Simulation summary

At the HSE06 on r²SCAN geometries level, a Zn atom (bonded to 4 O; 3.89 Å from the defect) at interstitial H (charge -1; as a hydroxyl; nearest metals Ga at 2.4 Å, Zn at 2.5 Å, Zn at 2.5 Å, In at 2.6 Å and In at 3.1 Å) in InGaZnO4 (amorphous, low density, 5.24 g/cm³) (remark: such values missed their lab check; a learned potential made the glass; metals trap two of the electrons, and in HSE06 such forms are almost never as stable as charge +1; includes a lasting rearrangement of the glass) shows a quadrupole coupling C_Q of ⁶⁷Zn of 29.7 MHz.

At the r²SCAN+rVV10 level, 1,3-dimethylimidazol-2-ylidene adsorbed on dried amorphous SiO2, with strained, exposed Si and 1.4 free OH per nm² (coverage 0.69 per nm², intact) (remark: one small patch, and a learned potential made the glass; the surface is metastable, as it has a lower form) shows a net Bader charge on the adsorbate of 0.10 e and a vacuum level shift on adsorption of -1.47 eV.

At the r²SCAN on r²SCAN+rVV10 geometries level, an F atom (bonded to W; accepting an H bond from O; one of 4 alike) of intact adsorbed WF6 on a-HfO2 (6.7 OH/nm²) (coverage 0.84 per nm²) (remark: one small patch, and a learned potential made the glass; partly dissociated, with a bond stretched by over 18%; a bond of the surface opens) shows a Bader charge of F (ground state) of -0.67 e, a Bader charge of F (with the core hole, counting its charge) of 0.02 e, an adsorbate's gain of Bader electrons with the core hole (which overstates the charge transfer) of 0.26 and a range of the initial-state F 1s shifts over the like atoms (highest less lowest) of 0.30 eV.

At the RPBE//rev-vdW-DF2 level, the loss of one Cl atom from adsorbed MoO2Cl2 to the Mo(110) surface, leaving MoO2Cl* and Cl*, at a CH3 precoverage of 3.6 per nm² (1.12 nm² cell) shows an activation barrier from the adsorbed reactant of 0.44 eV, an energy of the transition state relative to the gas-phase reactant of -2.01 eV and an energy of the transition state less that on the clean surface, both relative to the gas of 0.39 eV.

At the RPBE//rev-vdW-DF2 level, the reaction CH3C(CH2)C(CH2)(CH3)O* + O* → CH3C(CH2)(O)C(CH2)CH2* + OH* on Ru(10-11) shows an activation barrier from the separately adsorbed reactants of 1.63 eV.